DFT results

Compound; Space group; Case; Theory; Remark; Result
Ge-I; -; Cu in an interstitial position, charge state +1, free-carrier scattering neglected, defect concentration 1 × 10²⁰ cm⁻³; r2SCAN + T-matrix and Boltzmann transport; "this method missed its lab check on dopants that give free carriers; rough, as an atom is too loosely held to be harmonic"; "reduction of the lattice thermal conductivity at 300 K 28 %; added thermal resistivity at 300 K 6.3 m K/kW"
wet-etch step in which HF in water breaks the Si-Ge bond of the SiGe cluster model SiH₂(OH)-Ge(SiH₃)₃; -; 1 M etchant, 3 more waters treated explicitly, associative channel; LC-ωPBE-D3(BJ)/SMD//B3LYP-D4; "this method missed its lab check; in ωB97M-V/SMD it lies below a neighboring minimum, so is no barrier from that side; the vibrations don't confirm a saddle"; Gibbs energy of the second transition state relative to the separated reactants (Si-Ge breaks, 25 °C) 65.5 kJ/mol
InGaZnO₄ in a low-density amorphous state at 5.24 g/cm³; -; "O atom (neighbours Ga at 1.87 Å (which has 4 O), Zn at 2.02 Å (3 O), In at 2.06 Å (4 O); 2.64 Å from the defect) at an O vacancy holding one H (charge +1; as H on metal; the missing O was bonded to 2 Ga and 1 Zn; nearest metals Ga at 1.7 Å, Zn at 1.8 Å, Ga at 2.8 Å, Zn at 3.4 Å and Ga at 3.7 Å)"; LAK ΔSCF on r2SCAN geometries; "not checked against measurements; a learned potential made the glass; the structure isn't a minimum in HSE06; includes a lasting rearrangement of the glass; without the cell's charged background, about 0.2 eV higher per unit of positive charge"; core-level O 1s binding-energy shift (relative to its element's mean in the defect-free film) 1.03 eV
hydroxylated m-HfO₂(1̄11) with 2.3 terminal and 2.3 bridging OH groups per nm²; -; band of the torsion of OH bonded to Hf (one mode per cell) at the reacting site before the step (O)2HfCl2* + H2O → (O)2HfCl(OH)* + HCl (earlier: HfCl4 binds at O-H and loses Cl as HCl, then the grafted group loses Cl as HCl to another O-H), lateral cell size 1.3 nm²; rev-vdW-DF2; not checked against measurements; infrared intensity (per cell, field normal to the surface) 26 km/mol
6-atom Sn cluster on clean Si(100), p(2×2) asymmetric-dimer reconstruction; -; not reacted with the substrate; HSE06+D3(BJ)//r2SCAN+rVV10; "the same calculation in r2SCAN+rVV10 missed its lab check; a larger cell may hold a lower, longer shape; the flat form isn't level"; energy of the heaped or upright form less the flat-lying form 0.52 eV
4H-SiC; -; O–N defect pair (Oᵢ–Nᵢ), ground-state structure at each charge state q; hybrid DFT (HSE06); not checked against measurements; "change in formation energy at a hydrostatic volume change of -1.5% (charge -1, Fermi level at the valence band top) 371 meV; change in formation energy at a hydrostatic volume change of +1.5% (charge -1, Fermi level at the valence band top) -360 meV; change in formation energy at -2% biaxial strain in the (001) plane (charge -1, Fermi level at the valence band top) 769 meV; change in formation energy at +2% biaxial strain in the (001) plane (charge -1, Fermi level at the valence band top) -904 meV; change in formation energy at -1% strain under uniaxial stress along [100] in the most favourable orientation (charge -1, Fermi level at the valence band top) 22 meV; change in formation energy at +1% strain under uniaxial stress along [100] in the most favourable orientation (charge -1, Fermi level at the valence band top) -236 meV"
gaseous GeH2(AsH3); -; name: (arsine)dihydridogermanium; r2SCAN-D4//ωB97X-D3(BJ); not checked against measurements; "vertical ionization energy 8.24 eV; adiabatic ionization energy 7.58 eV; adiabatic electron affinity (the anion is rearranged) 0.93 eV; anion vertical detachment energy (the anion is rearranged) 1.96 eV"
L12 Mg₃In; Pm3̄m, #221; -; DFT (r2SCAN); -; lattice constant a 4.463 Å